compound; method; remark; lowest-barrier direction's hop activation energy [eV]; barrier for replacement of a surface-layer atom by the adatom (exchange process) [eV]
isolated W adatom on Cu(100) with 25% Pd in the top layer; r2SCAN+rVV10; "not checked against measurements; functionals disagree on its spin; the added element's arrangement is assumed"; 0.730; 0.406